Relaxed structures from a DFT study of C on Ga's site at the Ga core of the perfect 60° dislocation in GaAs (F-43m)

They can include metastable forms and reference structures, such as a clean host or a free molecule. Learned potentials proposed many of the starting structures, and made any amorphous part.

The defect in the dipole's cell (As288CGa287, charge +1, net moment 1.1 μB), relaxed in r2SCAN:
576
Lattice="18.9511 -19.7375 -0.8986 22.6495 19.7375 0.508 0 0 16.0337" pbc="T T T"
As 24.919 -0.407 -0.189
Ga 27.162 0.534 -0.224
As 23.047 -3.69 0.015
Ga 18.345 -2.88 -0.004
Ga 25.36 -2.844 0.024
Ga 23.2 -6.155 0.141
As 16.104 -3.755 0.083
As 20.633 -16.86 0.209
Ga 23.016 -16.023 0.206
As 23.187 -13.555 0.235
As 25.611 -10.266 0.229
Ga 20.935 -9.445 0.221
As 20.89 -6.982 0.162
As 27.968 -6.906 0.203
Ga 16.271 -6.198 0.221
As 30.358 -3.431 0.173
Ga 16.101 -16.041 0.266
As 16.268 -13.586 0.327
Ga 25.553 -12.76 0.252
Ga 18.575 -12.741 0.265
As 18.628 -10.283 0.267
Ga 27.956 -9.431 0.272
Ga 30.308 -5.988 0.271
Ga 14.063 -9.494 0.385
As 14.013 -7.068 0.388
Ga 11.647 -3.018 0.41
As 11.138 -0.644 0.38
As 11.776 -10.312 0.513
Ga 32.869 -2.747 0.47
Ga 9.478 -6.371 0.62
As 7.165 -7.053 0.727
As 9.473 -3.989 0.746
As 40.4 -0.435 0.666
As 33.413 -0.322 0.719
Ga 35.841 0.433 0.7
As 36.436 2.852 0.834
Ga 5.17 -2.857 0.876
Ga 1.177 0.441 1.048
Ga 32.125 3.926 1.015
Ga 34.423 7.015 0.962
As 5.702 -0.44 1.071
Ga 8.129 0.331 1.067
As 8.818 2.744 1.137
As 32.102 6.319 1.066
Ga 29.817 10.277 1.168
As 29.925 2.922 1.304
Ga 11.356 3.452 1.266
As 11.314 6.003 1.25
Ga 13.651 6.923 1.327
Ga 27.572 7.061 1.255
As 13.659 9.444 1.274
As 27.529 9.483 1.264
Ga 16.003 10.272 1.348
Ga 25.334 13.587 1.342
Ga 25.454 3.751 1.429
As 18.407 6.151 1.411
As 25.316 6.193 1.364
Ga 20.712 6.983 1.409
As 20.67 9.444 1.378
Ga 22.974 10.282 1.355
As 23.029 12.739 1.38
As 16.064 12.76 1.35
Ga 18.423 13.557 1.394
As 25.503 16.04 1.42
As 14.452 -0.541 1.546
As 16.257 2.834 1.465
As 23.221 2.861 1.516
Ga 18.56 3.686 1.497
As 18.613 16.022 1.455
Ga 20.985 16.862 1.464
Ga 16.685 0.386 1.67
Ga 23.655 0.424 1.744
As 21.392 -0.435 1.755
As 28.668 -0.079 1.815
C 30.232 1.082 1.889
As 19.532 -3.712 2.021
Ga 21.813 -2.877 1.985
As 26.7 -3.537 2.062
Ga 14.937 -2.927 2.068
Ga 29.086 -2.631 2.127
Ga 19.524 -16.02 2.219
Ga 22.044 -12.721 2.239
As 22.11 -10.249 2.227
Ga 24.445 -9.42 2.222
As 17.427 -7.015 2.225
As 24.432 -6.929 2.158
Ga 19.708 -6.169 2.155
Ga 26.769 -6.059 2.181
As 17.183 -16.885 2.256
As 19.71 -13.559 2.261
Ga 15.161 -12.745 2.342
As 29.12 -10.315 2.292
Ga 17.481 -9.464 2.273
As 31.481 -6.887 2.304
As 15.194 -10.307 2.374
Ga 12.875 -6.267 2.408
Ga 33.855 -6.115 2.448
As 12.752 -3.853 2.395
Ga 10.642 -9.526 2.539
As 33.995 -3.631 2.499
As 10.618 -7.127 2.597
Ga 36.426 -2.867 2.561
Ga 32.152 0.779 2.555
As 36.916 -0.432 2.684
Ga 39.312 0.42 2.676
Ga 6.077 -6.209 2.754
Ga 8.464 -3.094 2.791
Ga 35.413 3.753 2.85
As 6.161 -3.777 2.856
As 35.515 6.183 2.944
As 2.259 -0.415 3.044
As 33.111 3.021 2.989
As 9.048 -0.727 3.093
Ga 4.64 0.437 3.074
As 5.197 2.864 3.105
Ga 7.649 3.622 3.136
Ga 30.995 7.11 3.099
As 30.967 9.511 3.149
As 7.758 6.114 3.16
As 28.723 6.298 3.243
Ga 10.139 6.892 3.233
As 12.669 2.706 3.309
Ga 28.758 3.889 3.252
Ga 12.49 10.32 3.256
Ga 26.398 10.3 3.283
As 26.43 12.737 3.329
Ga 13.15 0.237 3.428
Ga 14.991 3.636 3.425
As 14.88 6.122 3.356
As 21.884 6.161 3.419
Ga 17.207 6.966 3.401
Ga 24.162 7.01 3.372
As 17.181 9.443 3.361
As 24.114 9.458 3.352
Ga 19.509 10.264 3.381
As 19.572 12.73 3.395
Ga 21.901 13.565 3.393
Ga 24.429 16.888 3.438
As 19.773 2.857 3.526
As 26.586 2.933 3.452
Ga 22.047 3.706 3.501
As 22.094 16.023 3.457
As 17.913 -0.443 3.72
Ga 20.177 0.411 3.715
Ga 27.145 0.545 3.718
As 24.908 -0.407 3.765
As 23.046 -3.69 4.015
Ga 18.346 -2.878 4.002
Ga 25.357 -2.844 4.018
Ga 23.2 -6.156 4.144
As 16.106 -3.751 4.09
As 20.633 -16.861 4.214
Ga 23.017 -16.024 4.211
As 23.187 -13.555 4.242
As 25.611 -10.267 4.236
Ga 20.934 -9.445 4.227
As 20.89 -6.982 4.166
As 27.967 -6.906 4.211
Ga 16.275 -6.193 4.228
As 30.354 -3.436 4.205
Ga 16.094 -16.041 4.266
As 16.265 -13.585 4.332
Ga 25.553 -12.761 4.257
Ga 18.573 -12.741 4.269
As 18.627 -10.283 4.272
Ga 27.956 -9.431 4.274
Ga 30.306 -5.993 4.276
Ga 14.071 -9.483 4.392
As 14.017 -7.059 4.396
Ga 11.648 -3.017 4.419
As 11.139 -0.643 4.391
As 11.787 -10.293 4.521
Ga 32.842 -2.704 4.487
Ga 9.479 -6.37 4.628
As 33.251 -0.243 4.59
Ga 35.754 0.455 4.644
As 7.166 -7.051 4.735
As 40.403 -0.437 4.663
As 9.474 -3.988 4.754
As 36.424 2.856 4.836
Ga 5.171 -2.857 4.884
Ga 32.122 3.965 5.022
Ga 34.44 7.038 4.971
As 5.704 -0.44 5.079
Ga 8.132 0.332 5.075
Ga 1.18 0.44 5.052
As 8.819 2.744 5.146
As 32.128 6.353 5.079
As 29.89 3.123 5.228
Ga 29.818 10.279 5.176
Ga 11.357 3.451 5.274
As 11.315 6.003 5.258
Ga 13.652 6.923 5.336
Ga 27.565 7.074 5.265
As 13.659 9.445 5.282
As 27.526 9.494 5.273
Ga 25.334 13.587 5.349
As 18.407 6.151 5.419
As 25.313 6.197 5.376
Ga 20.713 6.983 5.418
As 20.671 9.444 5.386
Ga 16.003 10.272 5.356
Ga 22.975 10.282 5.364
As 23.03 12.739 5.388
As 16.065 12.761 5.355
Ga 18.424 13.558 5.401
As 25.504 16.039 5.427
As 16.257 2.834 5.473
As 23.211 2.862 5.525
Ga 18.56 3.686 5.504
Ga 25.44 3.755 5.454
As 18.612 16.022 5.457
Ga 20.985 16.861 5.468
As 14.452 -0.541 5.554
Ga 16.685 0.386 5.676
Ga 23.664 0.427 5.73
As 21.397 -0.434 5.752
As 28.278 -0.359 5.798
As 19.534 -3.71 6.027
Ga 21.815 -2.876 5.989
As 26.616 -3.652 6.072
Ga 14.938 -2.926 6.076
Ga 28.961 -2.771 6.134
Ga 19.519 -16.025 6.222
Ga 22.035 -12.733 6.245
As 22.095 -10.266 6.234
Ga 24.426 -9.45 6.231
As 17.43 -7.01 6.232
As 24.396 -6.972 6.166
Ga 19.711 -6.166 6.162
Ga 26.724 -6.132 6.194
Ga 30.24 0.923 6.158
As 17.176 -16.887 6.256
As 19.703 -13.565 6.267
As 29.119 -10.314 6.298
Ga 17.489 -9.458 6.281
As 31.481 -6.884 6.312
Ga 15.179 -12.73 6.352
As 15.204 -10.295 6.382
Ga 12.877 -6.264 6.417
Ga 33.854 -6.109 6.447
As 12.753 -3.851 6.404
Ga 10.644 -9.521 6.548
As 34.006 -3.618 6.484
As 10.619 -7.123 6.607
Ga 36.434 -2.856 6.561
As 36.884 -0.416 6.634
Ga 39.293 0.421 6.655
Ga 6.078 -6.208 6.763
Ga 8.464 -3.093 6.8
Ga 32.548 0.724 6.79
As 6.162 -3.777 6.865
Ga 35.45 3.787 6.866
As 2.26 -0.417 7.049
As 33.163 3.079 6.991
As 35.538 6.209 6.954
As 9.049 -0.726 7.104
Ga 4.64 0.436 7.08
As 5.197 2.864 7.112
Ga 7.648 3.622 7.143
Ga 30.996 7.117 7.106
Ga 28.753 3.93 7.223
As 7.757 6.115 7.168
Ga 10.138 6.893 7.24
As 30.969 9.518 7.16
As 12.67 2.705 7.318
As 28.712 6.331 7.264
Ga 12.49 10.321 7.265
Ga 26.396 10.306 7.294
As 26.429 12.741 7.339
Ga 13.153 0.236 7.439
Ga 14.992 3.636 7.434
As 14.881 6.121 7.364
As 21.884 6.16 7.429
Ga 17.208 6.965 7.409
Ga 24.161 7.013 7.384
As 17.182 9.443 7.369
As 24.114 9.46 7.363
Ga 19.511 10.264 7.39
As 19.574 12.73 7.402
Ga 21.902 13.565 7.401
Ga 24.43 16.885 7.447
As 19.769 2.856 7.536
As 26.597 2.918 7.455
Ga 22.042 3.704 7.514
As 22.094 16.024 7.463
As 17.914 -0.444 7.726
Ga 20.18 0.411 7.718
Ga 27.042 0.497 7.745
As 24.826 -0.433 7.796
As 23.024 -3.707 8.027
Ga 18.347 -2.878 8.009
Ga 25.331 -2.87 8.032
As 16.107 -3.751 8.098
As 20.629 -16.862 8.22
Ga 23.014 -16.026 8.218
As 23.184 -13.559 8.25
As 25.607 -10.274 8.245
Ga 20.931 -9.452 8.237
As 20.88 -6.99 8.176
As 27.962 -6.921 8.221
Ga 16.276 -6.192 8.236
Ga 23.189 -6.171 8.155
As 30.342 -3.438 8.205
Ga 16.113 -16.038 8.279
As 16.274 -13.583 8.342
Ga 25.551 -12.766 8.266
Ga 18.578 -12.741 8.28
As 18.626 -10.285 8.282
Ga 27.955 -9.441 8.285
Ga 30.304 -5.995 8.286
Ga 14.074 -9.48 8.401
As 14.019 -7.057 8.404
Ga 11.649 -3.016 8.429
As 11.14 -0.642 8.401
As 11.789 -10.289 8.53
Ga 32.88 -2.748 8.496
Ga 9.48 -6.369 8.638
As 7.166 -7.049 8.745
As 40.391 -0.43 8.653
As 33.508 -0.329 8.729
Ga 35.905 0.439 8.695
As 9.475 -3.987 8.764
As 36.453 2.863 8.849
Ga 5.17 -2.858 8.894
Ga 1.172 0.44 9.05
Ga 32.136 3.968 9.027
Ga 34.445 7.043 8.979
As 5.7 -0.44 9.088
Ga 8.128 0.331 9.085
As 32.132 6.356 9.084
As 8.817 2.744 9.154
As 29.896 3.124 9.198
Ga 29.818 10.281 9.187
Ga 11.357 3.451 9.283
As 11.314 6.003 9.266
Ga 13.652 6.922 9.344
Ga 27.557 7.088 9.283
As 13.659 9.444 9.29
As 27.523 9.504 9.289
Ga 25.445 3.744 9.449
As 18.409 6.151 9.429
As 25.313 6.19 9.385
Ga 20.715 6.982 9.429
As 20.672 9.444 9.396
Ga 16.002 10.274 9.36
Ga 22.976 10.284 9.375
As 23.029 12.74 9.399
As 16.063 12.764 9.357
Ga 18.423 13.561 9.405
Ga 25.336 13.582 9.363
As 25.504 16.037 9.438
As 16.258 2.833 9.484
As 23.212 2.86 9.535
Ga 18.561 3.685 9.516
As 18.615 16.027 9.457
Ga 20.987 16.866 9.473
As 14.457 -0.54 9.564
Ga 16.692 0.387 9.688
As 21.369 -0.441 9.772
As 28.275 -0.361 9.797
Ga 23.624 0.421 9.758
As 19.526 -3.715 10.038
Ga 21.805 -2.883 10.002
As 26.61 -3.658 10.08
Ga 14.941 -2.926 10.085
Ga 28.954 -2.774 10.137
Ga 30.27 0.9 10.068
Ga 19.527 -16.024 10.235
As 22.094 -10.268 10.244
Ga 24.426 -9.454 10.239
As 17.426 -7.012 10.242
As 24.393 -6.977 10.176
Ga 19.706 -6.171 10.173
Ga 26.721 -6.139 10.201
As 17.191 -16.885 10.271
As 19.706 -13.565 10.278
Ga 22.037 -12.734 10.255
As 29.119 -10.32 10.309
Ga 17.487 -9.46 10.291
As 31.479 -6.891 10.32
Ga 15.181 -12.731 10.36
As 15.203 -10.296 10.391
Ga 12.878 -6.265 10.427
As 12.755 -3.852 10.413
Ga 33.857 -6.129 10.461
As 34.019 -3.647 10.505
Ga 10.644 -9.522 10.557
As 10.619 -7.123 10.616
Ga 36.452 -2.868 10.574
As 36.973 -0.437 10.684
Ga 39.345 0.418 10.683
Ga 6.077 -6.209 10.774
Ga 8.463 -3.094 10.81
Ga 32.575 0.72 10.773
As 6.16 -3.777 10.875
Ga 35.459 3.785 10.873
As 33.17 3.077 10.997
As 35.539 6.208 10.961
As 9.045 -0.726 11.112
As 2.247 -0.412 11.055
Ga 4.631 0.437 11.087
As 5.193 2.863 11.121
Ga 31 7.114 11.112
Ga 7.645 3.62 11.152
Ga 28.758 3.914 11.216
As 7.756 6.112 11.177
Ga 10.137 6.889 11.25
As 30.969 9.515 11.168
As 12.669 2.705 11.327
As 28.719 6.317 11.266
Ga 12.488 10.316 11.273
Ga 26.401 10.294 11.318
Ga 13.153 0.236 11.447
Ga 14.991 3.635 11.443
As 14.879 6.122 11.373
As 21.887 6.159 11.44
Ga 17.207 6.967 11.416
Ga 24.165 7.01 11.392
As 17.18 9.445 11.375
As 24.115 9.458 11.373
Ga 19.508 10.266 11.397
As 19.571 12.734 11.409
As 26.431 12.733 11.355
Ga 21.899 13.569 11.409
As 19.773 2.856 11.548
As 26.599 2.912 11.456
Ga 22.048 3.703 11.525
As 22.092 16.028 11.471
Ga 24.427 16.89 11.454
As 17.916 -0.443 11.745
Ga 20.182 0.411 11.745
Ga 27.047 0.494 11.75
As 24.829 -0.435 11.804
As 23.023 -3.708 12.037
Ga 18.348 -2.878 12.023
Ga 25.331 -2.873 12.042
As 16.107 -3.752 12.109
As 20.633 -16.861 12.234
Ga 23.015 -16.026 12.23
Ga 20.931 -9.452 12.246
As 20.88 -6.991 12.186
As 27.963 -6.922 12.229
Ga 16.276 -6.194 12.247
Ga 23.188 -6.172 12.164
As 30.344 -3.439 12.207
Ga 16.113 -16.038 12.289
As 23.185 -13.559 12.26
Ga 25.551 -12.766 12.276
Ga 18.577 -12.742 12.29
As 18.625 -10.285 12.291
As 25.608 -10.274 12.254
Ga 27.955 -9.441 12.294
Ga 30.305 -5.995 12.293
As 16.272 -13.584 12.352
Ga 14.073 -9.483 12.41
As 14.018 -7.06 12.414
Ga 11.648 -3.018 12.436
As 11.139 -0.644 12.406
As 11.788 -10.293 12.538
Ga 32.885 -2.752 12.502
Ga 9.479 -6.372 12.647
As 40.406 -0.434 12.69
As 33.524 -0.337 12.716
Ga 35.918 0.436 12.699
As 7.165 -7.054 12.754
As 9.474 -3.989 12.772
Ga 5.167 -2.856 12.902
As 36.452 2.862 12.859
Ga 32.137 3.959 13.034
Ga 34.444 7.038 12.986
As 5.695 -0.438 13.095
Ga 8.124 0.331 13.092
Ga 1.179 0.44 13.073
As 32.132 6.348 13.091
As 8.816 2.743 13.163
As 29.905 3.092 13.187
Ga 29.817 10.275 13.195
Ga 11.355 3.451 13.291
As 11.313 6.003 13.276
Ga 27.583 7.035 13.312
As 13.658 9.444 13.3
As 27.534 9.465 13.308
As 18.406 6.152 13.436
As 25.318 6.19 13.394
Ga 13.651 6.922 13.353
Ga 20.712 6.984 13.435
As 20.669 9.446 13.403
Ga 16.003 10.269 13.372
Ga 22.973 10.284 13.382
As 23.027 12.742 13.406
As 16.066 12.756 13.372
Ga 18.424 13.556 13.418
Ga 25.332 13.589 13.369
As 25.5 16.042 13.445
As 16.257 2.833 13.492
As 23.224 2.859 13.546
Ga 18.56 3.686 13.524
Ga 25.456 3.749 13.452
As 18.62 16.021 13.477
Ga 20.991 16.864 13.487
As 14.452 -0.542 13.573
Ga 16.684 0.386 13.698
As 21.403 -0.433 13.794
As 28.278 -0.365 13.801
Ga 23.672 0.425 13.788
As 19.534 -3.711 14.05
Ga 21.815 -2.876 14.017
Ga 30.296 0.859 14.017
As 26.614 -3.656 14.089
Ga 14.937 -2.928 14.094
Ga 28.959 -2.774 14.139
Ga 19.523 -16.025 14.246
Ga 24.426 -9.45 14.248
As 24.395 -6.974 14.185
Ga 19.71 -6.167 14.184
Ga 26.723 -6.134 14.207
As 17.184 -16.887 14.284
As 19.705 -13.565 14.288
Ga 22.037 -12.733 14.265
As 22.095 -10.266 14.253
As 29.119 -10.314 14.32
Ga 17.487 -9.46 14.301
As 17.429 -7.012 14.252
As 31.481 -6.886 14.33
Ga 15.176 -12.734 14.37
As 15.201 -10.299 14.401
Ga 12.874 -6.269 14.435
As 12.752 -3.855 14.421
Ga 33.859 -6.126 14.471
As 34.02 -3.644 14.517
Ga 10.64 -9.53 14.565
As 10.617 -7.13 14.624
Ga 36.446 -2.866 14.586
As 36.932 -0.431 14.718
Ga 39.32 0.418 14.705
Ga 32.577 0.693 14.748
Ga 6.076 -6.208 14.78
Ga 8.463 -3.094 14.817
As 6.16 -3.777 14.881
Ga 35.446 3.779 14.882
As 33.158 3.055 15.004
As 35.533 6.201 14.97
As 9.045 -0.726 15.118
As 2.256 -0.414 15.072
Ga 4.637 0.437 15.101
As 5.196 2.865 15.132
Ga 30.994 7.105 15.117
Ga 7.647 3.622 15.162
As 7.757 6.115 15.187
As 30.965 9.506 15.177
As 12.668 2.705 15.335
Ga 28.81 3.794 15.266
As 28.747 6.229 15.303
Ga 10.137 6.892 15.26
Ga 12.489 10.32 15.283
Ga 26.399 10.301 15.312
As 14.879 6.121 15.381
As 21.884 6.16 15.445
Ga 17.207 6.966 15.426
Ga 24.161 7.009 15.398
As 17.18 9.443 15.387
As 24.114 9.458 15.378
Ga 19.508 10.264 15.407
As 19.572 12.73 15.421
As 26.429 12.738 15.356
Ga 21.899 13.566 15.419
Ga 13.15 0.236 15.454
As 26.602 2.916 15.466
Ga 14.99 3.636 15.451
Ga 22.048 3.704 15.53
As 22.092 16.025 15.484
Ga 24.427 16.889 15.465
As 19.773 2.857 15.554
As 17.913 -0.445 15.749
Ga 20.177 0.41 15.746
